CsGaHgSn [Pnma, no. 62] by r2SCAN → D_calc 5.72 g/cc, formation energy with respect to competing phases 89 meV/atom, cohesion energy 1.99 eV atom⁻¹, D(E_F) 0.32 per eV per atom
MnP-type FeS by HSE06 → HSE06 band gap 0.99 eV; vs observed: FeS (phase not stated): band gap = 0.1 eV
Cd13Sb10 [P1, no. 1] by HSE06 → calculated smallest direct gap 0.55 eV
F7HfRb3 [P4/mbm, no. 127] by r2SCAN → cell volume per atom 18.8 Å³/atom
Au2LiRbTe2 [Cmme, no. 67] by r²SCAN+rVV10 → cell volume per atom 30.2 Å³/atom
Fe2Mo3N6 [Cm, no. 8] by r2SCAN → cell volume per atom 10.3 Å³/atom
CoLi4Mn2N3 [C2, no. 5] by r²SCAN+rVV10 → E_form -0.41 eV atom⁻¹
Bi4MgTe7 [P-3m1, no. 164] by r²SCAN+rVV10 → E_form -0.39 eV atom⁻¹
Fe3Co [P4/mmm] by PBE → largest atom-resolved magnetic moment 2.64 μ_B, saturation magnetisation μ_0M_s 2.34 T, absolute DOS spin polarization at E_F 17 %, FM stabilisation energy against the most favourable competing order 213 meV per magnetic atom; vs observed: Fe3Co (phase not stated): saturation magnetisation = 2.504 T (298 K)
FeMo2O4 [I41/amd] by r²SCAN+U (remark: the magnetic order is undecided) → net magnetization 0.00 μ_B/atom
Cl8Hg2PdTl2 [C2/m, no. 12] by r²SCAN+rVV10 → calculated smallest direct gap 1.88 eV
Cl3CoTl [P63/mmc, no. 194], double counting: following, kelvin: 600 by PBEsol+DMFT at 600 K, paramagnetic → DMFT band gap in the paramagnetic phase 3.2 eV, max. long-lived local moment m_z (DMFT, PM phase) 2.9 μ_B, maximum root-mean-square z component of the instantaneous local moment in DMFT 2.88 μ_B